Within optB86b-vdW on r2SCAN geometries, the Bi_Ru defect in Ru2Al3 (I4/mmm) (remark: not checked against measurements) is found to have a dissolution energy of Bi with elemental bulk Bi and Ru as reference states of 4.20 eV. Within r²SCAN, the Ni_Hf defect in HfB2 (P6/mmm) (remark: not checked against measurements; may not be converged with the cell's size) is found to have a dissolution energy of Ni with elemental bulk Ni and Hf as reference states of 4.40 eV. Within RPBE on r2SCAN geometries, the In_i defect in HfC (Fm-3m) (remark: not checked against measurements; it pushes an atom of C off its site) is found to have a dissolution energy of In, referenced to bulk In of 9.70 eV. Within r²SCAN, P trapped at a vacancy in W (Pm-3n) (the lowest of the inequivalent W sites, P next to 10 W, including the vacancy's formation, P taken from P2 gas) (remark: not checked against measurements) is found to have a heat of solution without zero-point correction of 0.08 eV and a zero-point-corrected energy of solution ΔE_sol of 0.10 eV. The Hf_Si defect in NbSi2 (P6222) was studied in RPBE on r2SCAN geometries (remark: not checked against measurements), where its dissolution energy of Hf with elemental bulk Hf and Si as reference states equals 1.67 eV. Within RPBE on r2SCAN geometries, Sn on Os's site in Os (P63/mmc) (remark: not checked against measurements) is found to have a dissolution energy of Sn, referenced to bulk Sn of 1.97 eV. Within PBEsol on r2SCAN geometries, Mn on Si's site in RhSi (Pnma) (rich limits set by the pure elements or spontaneous vacancies, ignoring other compounds) (remark: not checked against measurements) is found to have a solution energy of Mn under Rh-rich conditions, relative to bulk Mn of 1.03 eV and a solution energy of Mn under Si-rich conditions, relative to bulk Mn of 2.80 eV. Within optB86b-vdW on r2SCAN geometries, the Sb_N defect in Mo2N (I41/amd) (remark: not checked against measurements; the host's order may not be its lowest; the perfect host can distort, which makes this less sure) is found to have a dissolution energy of Sb with bulk Sb and N2 as reference states of 8.41 eV. Au on Mo's site in Mo3Si (Pm-3n) was studied in PBEsol on r2SCAN geometries (remark: not checked against measurements), where its dissolution energy of Au with elemental bulk Au and Mo as reference states equals 2.76 eV. Within RPBE on r2SCAN geometries, an Ge atom inserted into amorphous Ti47N33O20 (relaxed from the largest voids, mean over sites) (remark: not checked against measurements; a learned potential made the glass) is found to have a heat of solution relative to bulk Ge of 1.80 eV. Within optB86b-vdW on r2SCAN geometries, the Cr_i defect in WC (P-6m2) (remark: not checked against measurements) is found to have a dissolution energy of Cr, referenced to bulk Cr of 7.54 eV. A substitutional Mn impurity at the C site in NbC (Fm3̄m, cubic) was studied in r²SCAN (remark: not checked against measurements), where its solution energy of Mn relative to bulk Mn and diamond equals 4.84 eV.